Calculated properties

| formula | symmetry | system | method | result |
|---|---|---|---|---|
| LuSrNaCl6 | P-31c | - | PBE | volume 29.4 Å³/atom |
| AuK | P63/mmc | - | r2SCAN | calculated least direct gap 2.69 eV |
| RuSc2Te2 | I-42d | - | HSE06 | calculated band gap 0.00 eV |
| TlMnO4H3 | P-1 | - | r2SCAN+U+rVV10 | largest atomic moment 2.59 μB; magnetisation 0.00 T; lead of parallel spins over the best other order -1 meV per magnetic atom |
| MnLaSiSb | I4/mmm | - | r2SCAN | calculated band gap 0.00 eV |
| CsRbCr2Cl6 | P21 | - | r2SCAN+rVV10 | density 3.31 g/cm³; energy above competing phases 30 meV/atom; cohesive energy 3.54 eV/atom |
| SnNiMgCa6 | Immm | no spin | r2SCAN | volume 32.3 Å³/atom |
| RuTaGe | Ima2 | - | PBE | density 12.64 g/cm³; energy above competing phases -38 meV/atom; cohesive energy 6.57 eV/atom; states at Fermi level 0.58 per eV per atom |